First-principles data

DFT (PBEsol) predicts that Cl substituting for S in a sheet of SrS2O6 (25% Cl) (remark: doubtful) has an ionization potential of 6.42 eV.
DFT (PBEsol) gives the wurtzite CdO (10$\bar{1}$0) surface (film thickness 12.6 Å) an ionization potential of 5.68 eV.
HSE06 hybrid DFT gives the hexagonal BiK$_{3}$ (0001) surface (P6$_{3}$/mmc, #194) (film thickness 21.7 Å) an ionization potential of 2.59 eV.
HSEsol predicts that a (010) surface slab of ZnBeS$_{2}$ (≈7-Å-thick layer, film plane {110} in the underlying cubic frame, outermost S exchanged for Te) has an ionization potential of 5.74 eV.
HLE17 predicts that the BeCs$_{4}$P$_{2}$ (11$\bar{2}$0) surface (R$\bar{3}$m, #166) (film thickness 9.0 Å) has an ionization potential of 2.67 eV.
DFT-LDA gives the GeO$_{2}$ (100) surface (Pnma, #62) (film thickness 7.2 Å) an ionization potential of 6.74 eV.
DFT-LDA predicts that the HgCsFCl$_{2}$ (010) surface (P2$_{1}$/m, #11) (film thickness 11.2 Å) has an ionization potential of 6.46 eV.
r²SCAN+rVV10 gives the GaNiTlF$_{6}$ (11$\bar{2}$0) surface (P312, #149) (film thickness 10.4 Å) an ionization potential of 6.90 eV.
HISS gives the (11-20) surface of Cs2K2HgSb2 (R-3m) (12.2 Å film) an ionization potential of 3.11 eV.
HSE06 hybrid DFT gives the PtMnF$_{6}$ (10$\bar{1}$0) surface (R$\bar{3}$, #148) (film thickness 4.5 Å) (remark: not the ground state) an ionization potential of 8.09 eV.
DFT (PBEsol) gives the clinopyroxene ZnCaGe$_{2}$O$_{6}$ (001) surface (C2/c, #15) (film thickness 10.5 Å) an ionization potential of 6.35 eV.
DFT-LDA gives a sheet of RhSbSe4 (C2/m) (3 layers) an ionization potential of 5.67 eV.
HSE06 hybrid DFT predicts that the Cd$_{2}$BeSeTe$_{2}$ (100) surface (Imm2, #44) (film thickness 8.4 Å) has an ionization potential of 5.68 eV.
r2SCAN meta-GGA gives the In$_{5}$P$_{2}$As$_{3}$ (100) surface (C2, #5) (film thickness 9.5 Å) an ionization potential of 4.75 eV.
DFT (PBEsol) predicts that the FeCa$_{4}$O$_{5}$ (100) surface (I4/m, #87) (film thickness 3.7 Å) has an ionization potential of 2.83 eV.
PBEsol+D3 gives a (010) surface slab of AlAg$_{2}$F$_{5}$ (about 14 Å thick, orientation given in the ordered crystal's axes, with chlorine in place of the outermost fluorine) an ionization potential of 7.18 eV.